Computed values

Q: What does DFT-r2SCAN give for Mg$_{2}$MoB$_{5}$ (magnesium molybdenum boride) (Amm2, #38) (no spin)?
A: The bulk elastic modulus is 157 GPa.

Q: What does r²SCAN+U give for Pb4Mn3AlO4(BO3)4 (P-1)?
A: The bulk elastic modulus is 70 GPa.

Q: What does r²SCAN+rVV10 give for RbAg3Te2 (P-1)?
A: The bulk elastic modulus is 31 GPa.

Task: estimate the DFT-r2SCAN result for intermetallic Ti$_{5}$In$_{3}$ (P4/mmm, #123).
Answer: bulk elastic modulus 104 GPa